First-principles data

| Formula | System | Functional | Remark | Result |
|---|---|---|---|---|
| cyclo[SiSiSi] adsorbed on Ru(10-15) | - | rev-vdW-DF2 | this method missed its lab check; an adsorbate's atoms are at most weakly bonded to each other | formation energy referenced to gas-phase SiH4 and H2 -5.57 eV |
| an interstitial O2 molecule in amorphous InGaZnO4 of low density (4.75 g/cm³) | at a site beside a void where it rests at charge 0 as a triplet O2 molecule, with O bonded to no metal, and O bonded to Zn at 2.49 Å, Fermi level at the conduction band minimum, against O2 gas | r2SCAN | a learned potential made the glass; not checked against measurements, and a related check on crystals missed; without dispersion; one site in one model | formation energy in charge state 0 -0.20 eV; formation energy in charge state -1 -0.59 eV; formation energy in charge state -2 -0.36 eV |
| ZnO* on W(110) | - | optB88-vdW//rev-vdW-DF2 | the same calculation in rev-vdW-DF2 missed its lab check; some starts fell apart, so it may be short-lived | E_form (ref. Zn(s), H2O(g), H2(g)) -1.20 eV |
| cyclo[CH(SiI)CHCHCHCH] adsorbed on the Si-terminated (011) surface of MnP-type RhSi (b < a < c) | - | rev-vdW-DF2 | this method missed its lab check | reaction energy of formation from gaseous HI, SiH4, CH4 and H2 2.66 eV |
| CH3NC(CH3)(O)NCH3* on Ir(111) | - | r2SCAN+rVV10//rev-vdW-DF2 | the same calculation in rev-vdW-DF2 missed its lab check | reaction energy of formation from gaseous CH4, NH3, H2O and H2 4.38 eV |
| oxygen adatom on chlorine-precovered rhodium (111) (6.0 × 10¹⁴ Cl atoms/cm²) | 1.01 nm² cell | r2SCAN+rVV10//rev-vdW-DF2 | the same calculation in rev-vdW-DF2 missed its lab check on clean surfaces; the slab's lower magnetic state isn't used | formation energy referenced to gas-phase H2O and H2 0.80 eV; weakening of adsorption relative to the clean surface (positive if weaker) 0.63 eV |
| SiClF surface species on a CoSi2(111) slab with silicon termination | - | optB88-vdW//rev-vdW-DF2 | the same calculation in rev-vdW-DF2 missed its lab check | reaction energy of formation from gaseous HF, SiH4, HCl and H2 -2.78 eV |
| SiHF2 adsorbed on Mo(110) | - | rev-vdW-DF2 | this method missed its lab check | E_f [HF(g)/SiH4(g)/H2(g) reference] -4.09 eV |
| self-trapped holes (a peroxide at charge +2) in amorphous In-Ga-Zn oxide (In:Ga:Zn = 3:2:1) | on atoms within a few Å of an O site at the top of the valence band, originally bonded to Ga at 1.80 Å, Zn at 2.03 Å, In at 2.11 Å, Fermi level at the conduction band minimum, against the perfect film | HSE06 | a learned potential made the glass; not checked against measurements, and a related check on crystals missed; one site in one model | formation energy in charge state +2 3.37 eV |
| Nb(CH3)Cl2 surface species on a NbSi2(10-12) slab with silicon termination | - | optB88-vdW//rev-vdW-DF2 | the same calculation in rev-vdW-DF2 missed its lab check; the surface itself rearranges | formation energy referenced to solid Nb and gas-phase CH4, HCl and H2 -2.96 eV |
| interstitial molecular N2 in amorphous Ga2O3 | mean over sites beside voids, Fermi level at the conduction band minimum, against N2 gas | HISS | a learned potential made the glass; not checked against measurements; without dispersion | formation energy in charge state 0 1.00 eV |
| CH3CH2CH2 adsorbed on Si-terminated tetragonal MoSi2(112) | - | optB88-vdW//rev-vdW-DF2 | the same calculation in rev-vdW-DF2 missed its lab check | formation energy referenced to gas-phase CH4 and H2 0.73 eV |